DFT results

Al [Fm-3m], interstitial H next to a vacancy of Al; DFT-PBEsol (remark: not checked against measurements); formation energy relative to that of H's most stable site: 0.43 eV